the reaction CH3OH* → CH3* + OH* on Rh(211) precovered with 1.7 (Cp) per nm², 1.78 nm² cell / RPBE//rev-vdW-DF2 (remark: the layer rearranges into a higher form than its reference, and a lower one may exist; the search may have missed a lower arrangement of the layer) / forward activation barrier from the adsorbed reactant: 1.98 eV / activation energy of the reverse reaction from the separately adsorbed products: 2.90 eV / apparent activation barrier, referenced to the gas-phase reactant: 2.03 eV
reaction Ir(EtCp)(CO)2* → Ir(CO)2* + (EtCp)* on Ir(111) precovered with 1.9 (EtCp) per nm², 1.61 nm² cell / rev-vdW-DF2 (remark: this method missed its lab check on clean surfaces' barriers; an adsorbate's ring lies on the surface, and has nearly left its metal; the barrier may be too high, as the path starts above the reactants' lowest state) / forward activation barrier from the adsorbed reactant: 0.73 eV
the reaction Ru(dmpd)2* → Ru(CH3C(CH2)CHC(CH2)CH2)(dmpd)* + H* on Ru(10-15) precovered with 5.9 CO per nm², 1.69 nm² cell, dmpd: 2,4-dimethylpentadienyl / r2SCAN+rVV10//rev-vdW-DF2 (remark: the same calculation in rev-vdW-DF2 missed its lab check on clean surfaces' barriers) / forward activation barrier from the adsorbed reactant: 0.32 eV
bond-breaking step (CH3)3CNH2* → (CH3)3CNH* + hydrogen adatom on molybdenum (110) with a preadsorbed N(CH3)2 density of 3.6 nm⁻², 1.12 nm² cell / r2SCAN+rVV10//rev-vdW-DF2 (remark: the same calculation in rev-vdW-DF2 missed its lab check on clean surfaces' barriers; the layer rearranges into a higher form than its reference, and a lower one may exist) / forward activation barrier from the adsorbed reactant: 0.77 eV / apparent activation barrier, referenced to the gas-phase reactant: 0.47 eV / coverage-induced shift of the transition-state energy from its clean-surface value, both relative to the gas phase: 1.28 eV